[DFT-r2SCAN] CuHg2GaSe2S2 [Fmm2], 1 + 1 superlattice: mean interatomic distance between sulfur and its 4 nearest neighbouring atoms = 2.447 angstrom
[DFT-HSE06] Ru2P2SeS [P-1], 4 + 4 superlattice: mean interatomic distance between sulfur and its 4 nearest neighbouring atoms = 2.303 angstrom
[DFT-HSE06] Zn2In2As2SeS [Pm], 1 + 1 superlattice: mean interatomic distance between sulfur and its 4 nearest neighbouring atoms = 2.505 angstrom, mean interatomic distance between selenium and its 4 nearest neighbouring atoms = 2.581 angstrom